{"formula": "the reaction RhO(Cp)* → Rh(Cp)* + O* on Rh(100)", "xc": "RPBE//rev-vdW-DF2", "remark": "this method puts whole depositions too far uphill; a bond is so stretched that an adsorbate may be little more than its pieces", "energy change of the surface reaction, each species adsorbed on its own [eV]": -0.52}
{"formula": "the reaction AlBrI2* → AlBrI* + I* on Al-terminated D023-ZrAl3(110)", "xc": "harmonic transition-state theory on optB88-vdW//rev-vdW-DF2", "remark": "the same calculation in rev-vdW-DF2 missed its lab check on barriers; the saddle is mainly another motion than the bond's breaking", "lg(k_fwd/s⁻¹) at 200 °C": 12.1, "lg(k_fwd/s⁻¹) at 300 °C": 12.1, "lg(k_fwd/s⁻¹) at 400 °C": 12.1, "log10 of the reverse rate constant in s⁻¹ at 300 °C, per site at unit coverages": 10.4, "log10 of the reaction probability per incident gas molecule at 300 °C": 0.0}
{"formula": "Os2Al3", "sg": "I4/mmm, No. 139", "case": "unsupported (110) film with a thickness of 0.44 nm, made, 2 atomic layers", "xc": "RPBE on rescaled r2SCAN geometries", "electronic density of states at the Fermi energy, N(EF) [states/(eV atom)]": 0.772}
{"formula": "threefold-coordinated Si atom with one dangling bond and three Si neighbours, near the interface between Al2O3 and Si(001)", "case": "0.5 Å into the Si from interface 2, the lower (001) face of Si against Al2O3, total charge 0, reaction: Si-H → bare Si + H on a nearby anion", "xc": "HISS", "remark": "one path at one site in one model; the same calculation in HSE06 missed its lab check", "forward reaction barrier [eV]": 2.17, "barrier height for the reverse reaction [eV]": 0.93, "reaction energy, ΔE [eV]": 1.24}
{"formula": "cubic Y2O3", "sg": "Ia-3, No. 206", "case": "(Ca_Y + F_O) complex, in its lowest form at each charge", "xc": "DD-r2SCAN", "remark": "the supercell may bias an open shell's anisotropy; not checked against measurements", "minimum dE_f/dε over defect orientations for biaxial tensile strain in the (001) plane, q = +1, EF at the VBM [meV/%]": -55, "upper bound over defect orientations of the formation energy change per unit tensile biaxial strain in the (001) plane, charge +1, Fermi level at VBM [meV/%]": -24, "strain derivative of the defect formation energy for uniaxial stress along [110] (tensile strain positive), charge state +1, EF at the VBM, minimum over defect orientations [meV/%]": -25, "strain coefficient of the formation energy (tension positive) for uniaxial loading along [110] with free lateral relaxation, most positive over orientations, charge +1, Fermi level at EV [meV/%]": -5}
{"formula": "RuF5 adsorbed on Ru/Si-terminated CsCl-type RuSi(110) precovered with 3.1 N(CH3)2 per nm²", "case": "0.97 nm² cell", "xc": "rev-vdW-DF2", "remark": "an adsorbed state may be short-lived", "q_Bader(ads) [e]": -2.23, "change in work function due to adsorption [eV]": 1.29, "highest adsorbate normal-mode frequency (harmonic approximation) [cm^-1]": 551}
{"formula": "bare Al(111)", "case": "ordered monolayer of the sulfonic acid C12H26O3S (R-SO3H → RSO3* + ½ H2, R = dodecyl), 4.15 molecules per nm², 2 per cell", "xc": "BEEF-vdW on rev-vdW-DF2 geometries", "remark": "not checked against measurements; a thicker slab binds a little more weakly", "ΔE_rxn per molecule (vs uncoated surface + gas, negative if favourable) [eV]": -2.69}
{"formula": "bare monoclinic HfO2(001)", "case": "O atom (bonded to H and O, and to Hf of the surface) of intact adsorbed H2O2, coverage 0.95 per nm²", "xc": "HSE06 ΔSCF on r2SCAN+rVV10 geometries", "remark": "not checked against measurements; the surface is metastable, as it has a lower form; at best metastable, as a reacted form is lower; a bond of the surface opens; less sure, as electrons probably drifted into a level that the hole pulls down", "O 1s XPS chemical shift vs. O bonded to both H and O in the free H2O2 molecule [eV]": 0.38}